Q: What does LDA give for a S substitutional on P (SP) (site 2 of 2) in As₂B₅P₃ [Imm2] (1 in every 9 substituted) (remark: doubtful: it includes the strain energy of another functional's geometry)?
A: The substitution energy is 1.57 eV.

Q: What does PBEsol give for a Cd substitutional on Zn (CdZn) in MgTe₂Zn [P4̄m2] (1 in every 8 substituted)?
A: The substitution energy is -0.02 eV.

Task: estimate the MACE-MPA-0 (machine-learned potential) result for a Cd substitutional on Pb (CdPb) in Au₂Ca₂Pb [P4/mbm] (1 in every 6 substituted).
Answer: substitution energy 0.08 eV

Q: What does PBE+D3(BJ) give for a Nb substitutional on W (NbW) in MoSe₃TeW [P3m1] (1 in every 4 substituted)?
A: The substitution energy is -0.82 eV.

Task: estimate the AM05 result for a Cu substitutional on Ge (CuGe) (site 4 of 6) in Ge₆STe₅ [P1] (1 in every 12 substituted) (remark: doubtful: it includes the strain energy of another functional's geometry).
Answer: substitution energy 0.51 eV

Q: What does PET-OMat-S (machine-learned potential) give for a Zn substitutional on Ag (ZnAg) in AgZr₃ [P4/mmm] (1-in-8 doping, with -1% equibiaxial strain parallel to (001))?
A: The substitution energy is -0.65 eV.

Task: estimate the optB86b-vdW result for a Sn substitutional (SnGe) in Ge [P3̄m1] (1 in every 36 substituted) (remark: doubtful: it includes the strain energy of another functional's geometry).
Answer: substitution energy 0.24 eV

Q: What does PET-OMAD-S (machine-learned potential) give for an As substitutional on Sb (AsSb) in La₅Sb₃ [P6₃/mcm] (1 in every 12 substituted)?
A: The substitution energy is -0.28 eV.

Task: estimate the PBEsol result for a N substitutional on C (NC) in beta-CSi (1 in every 27 substituted).
Answer: substitution energy -0.92 eV

Q: What does PBEsol give for a Sb substitutional on Ge (SbGe) (site 6 of 6) in Ge₃Si₂ [Cm] (1 in every 18 substituted)?
A: The substitution energy is 0.94 eV.

Q: What does PET-MAD-S 1.6 (machine-learned potential) give for a Sn substitutional (SnSb) in A7 Sb (1 in every 32 substituted)?
A: The substitution energy is 0.00 eV.

Task: estimate the PBE result for a Bi substitutional on Te (BiTe) in RuTe₂ [Pa3̄] (1 in every 16 substituted).
Answer: substitution energy 1.17 eV

Task: estimate the PET-OMAD-S (machine-learned potential) result for Bi substituting for Se (next to 1 Hf and 2 Ti) in HfTiS2Se2 [Pm] (1 in 8) (remark: doubtful: it includes the strain energy of another functional's geometry).
Answer: substitution energy 2.12 eV

Task: estimate the PBE result for a Zn substitutional on Ga (ZnGa) in GaSb [P3m1] (1 in every 18 substituted).
Answer: substitution energy 0.28 eV

Q: What does PBEsol+D3 give for a Pb substitutional on Al (PbAl) (site 3 of 4) in kyanite (Al₂O₅Si) (1 in every 8 substituted) (remark: doubtful: it includes the strain energy of another functional's geometry)?
A: The substitution energy is 8.40 eV.

Q: What does MACE-MPA-0 (machine-learned potential) give for a Ge substitutional on B (GeB) (site 2 of 3) in AlB₃Cr [Cm] (1 in every 18 substituted)?
A: The substitution energy is 1.52 eV.